Calculated properties

Crystal	System	Method	Remark	Result
amorphous gallium zinc oxide with an atomic Ga:Zn ratio of 1:1	Zn atom (bonded to 5 O at 1.97 to 2.48 Å), defect-free, quenched sample 7	r²SCAN with semicore states	such values missed their lab check; a learned potential made the glass; the sign means little, as η is near 1	⁶⁷Zn NQCC (C_Q) 14.9 MHz
AlF$_{3}$	PKA on the F sublattice, α-AlF3 structure, bonded to 2 Al, 176-atom cell at 0 K, kicked about 3° off [-1010], 78° from pointing at a bonded neighbour, on a line that passes 0.2 Å from the F atom 3.4 Å ahead, one trajectory after a recoil of 20.6 eV	r²SCAN molecular dynamics	-	time of maximum potential energy 77.7 fs; distance between the recoiling atom and its original site at the time of maximum PE 2.47 Å; closest approach between any two aluminum atoms in the cell 2.99 Å; closest approach between any aluminum atom and any fluorine atom in the cell 1.47 Å; closest approach between any two fluorine atoms in the cell 1.40 Å